Simulation summary

Within mBEEF, the (110) surface of Y2RhPd [Fm-3m] (7.3 Å film) (remark: doubtful: it includes the strain energy of another functional's geometry) is found to have a surface energy σ of 1.17 J m-2.